Simulation summary

Cu3PSe4 in I-42m / DFT-r2SCAN / shear modulus: 30 GPa / Young's modulus: 79 GPa
cubic gadolinium titanate (Gd2Ti2O7) in Fd-3m / DFT-HSE06 / calculated band gap: 4.5 eV [experimental value: band gap 3.5 eV (cubic pyrochlore)]